DFT results

Compound & System & Functional & Remark & Result \\
\hline
α-cristobalite SiO2(101) surface with 4.9 single silanol groups per nm² & W atom (in C2H5Cl3W; bonded to C and 3 Cl, and to O of the surface) of the adsorbed product of the step O-WCl4* + BEt3 → O-WEtCl3* + BEt2Cl (earlier: WCl5 binds at O-H and loses Cl as HCl), areal coverage of 0.61 per square nanometer & r2SCAN ΔSCF on r2SCAN+rVV10 geometries & not checked against measurements; the product may have lower forms; about the mean of a spin-split line; less sure for a transition metal in a compound & core-level W 4f7/2 binding-energy shift (relative to W bonded to 6 F in gaseous WF6) -5.14 eV; initial-state part of the W 4f7/2 shift (relative to W bonded to 6 F in gaseous WF6) -3.26 eV; final-state (screening) part of the W 4f7/2 shift (relative to W bonded to 6 F in gaseous WF6) -1.88 eV \\
clean (001) face of TiSi2 in the C54 structure & W atom (in Cl4W; bonded to 4 Cl, and to 2 Si and 2 Ti of the surface) of reacted WCl5 (split into Cl4W (on Si and Ti) and Cl (on Ti)), areal coverage of 0.64 per square nanometer & PBEsol ΔSCF on r2SCAN+rVV10 geometries & not checked against measurements; the thin slab distorts; the surface is metastable, as it has a lower form; other products may be lower; about the mean of a spin-split line; less sure for a transition metal in a compound & core-level W 4f7/2 binding-energy shift (relative to W bonded to 6 F in gaseous WF6, after adding the adsorbate-free surface's work function) -9.72 eV \\
clean α-Al2O3(0001) slab & W atom (in Cl2OW; bonded to O and 2 Cl, and to 2 O of the surface) of reacted WOCl4 (split into Cl2OW (on Al and O) and 2 × Cl (on Al)), areal coverage of 0.73 per square nanometer & r2SCAN ΔSCF on r2SCAN+rVV10 geometries & not checked against measurements; other products may be lower; less sure, as electrons probably drifted into a level that the hole pulls down; less sure for a transition metal in a compound & core-level W 4f7/2 binding-energy shift (relative to W bonded to O and 4 Cl in gaseous WOCl4) -2.14 eV; final-state (screening) part of the W 4f7/2 shift (relative to W bonded to O and 4 Cl in gaseous WOCl4) -0.97 eV \\
Ge(100)-(2×1), with one SH and one H on each dimer, and every SH on the same side of the row & W atom (in F5W; bonded to 5 F, and to S of the surface) of the adsorbed product of the step S-H* + WF6 → S-WF5* + HF, coverage 0.78 per nm² & PBEsol ΔSCF on r2SCAN+rVV10 geometries & not checked against measurements; the product may have lower forms; less sure, as electrons probably drifted into a level that the hole pulls down; less sure for a transition metal in a compound & core-level W 4f7/2 binding-energy shift (relative to W bonded to 6 F in gaseous WF6) -5.30 eV \\
hydroxylated bixbyite In2O3(111), with 3.4 bridging OH per nm² & W atom (in F5W; bonded to 5 F, and to O of the surface) of the adsorbed product of the step O-H* + WF6 → O-WF5* + HF, coverage 0.56 per nm² & HSE06 ΔSCF on r2SCAN+rVV10 geometries & not checked against measurements; the product may have lower forms; less sure, as electrons probably drifted into a level that the hole pulls down; less sure for a transition metal in a compound & core-level W 4f7/2 binding-energy shift (relative to W bonded to 6 F in gaseous WF6) -4.50 eV \\
Cu(111) (clean surface) & W atom (in Cl4W; bonded to 4 Cl, and to 4 Cu of the surface) of the adsorbed product of the step WCl5 → WCl4* + Cl*, areal coverage of 1.14 per square nanometer & PBEsol ΔSCF on r2SCAN+rVV10 geometries & not checked against measurements; may be in another magnetic state; the product may have lower forms; less sure for a transition metal in a compound & core-level W 4f7/2 binding-energy shift (relative to W bonded to 6 F in gaseous WF6, after adding the adsorbate-free surface's work function) -8.54 eV \\
hydroxylated MgO(111) surface with 13.1 bridging OH groups per nm² & W atom (bonded to 6 F, and to O of the surface) of intact adsorbed WF6, areal coverage of 1.09 per square nanometer & PBEsol ΔSCF on r2SCAN+rVV10 geometries & not checked against measurements; at best metastable, as a reacted form is lower; a bond of the surface opens; less sure, as electrons probably drifted into a level that the hole pulls down; less sure for a transition metal in a compound & core-level W 4f7/2 binding-energy shift (relative to W bonded to 6 F in gaseous WF6) -6.19 eV \\
pristine wurtzite ZnO(10-10) & W atom (in F5W; bonded to 5 F, and to O of the surface) of the adsorbed product of the step WF6 → WF5* + F*, areal coverage of 0.75 per square nanometer & r2SCAN ΔSCF on r2SCAN+rVV10 geometries & not checked against measurements; the product may have lower forms; less sure, as electrons probably drifted into a level that the hole pulls down; less sure for a transition metal in a compound & core-level W 4f7/2 binding-energy shift (relative to W bonded to 6 F in gaseous WF6) -4.05 eV; final-state (screening) part of the W 4f7/2 shift (relative to W bonded to 6 F in gaseous WF6) -2.82 eV \\